We ran rev-vdW-DF2 on Ni(CH2CHCH2)Cp adsorbed on Ni-terminated δ-Ni2Si(100) (axes b < a < c) precovered with 3.8 Cl per nm² (in-plane cell area 1.05 nm²) and found that its shortest bond from adsorbate Ni to surface Si is 2.34 Å, its shortest bond from adsorbate Ni to surface Ni is 2.62 Å, its shortest bond from adsorbate C to surface Ni is 2.05 Å, its longest C-C bond length within the adsorbate is 1.47 Å and its longest Ni-C bond length within the adsorbate is 2.20 Å.